First-principles data

With RPBE, we obtain for the (121) surface of ScPtAu8 (P4/m) (remark: on (121), nearest to Sc, at a higher saddle than the lowest, with the bond at 1.31 Å) a RPBE energy of the O2 dissociation transition state relative to the gas-phase molecule and clean surface of -0.69 eV.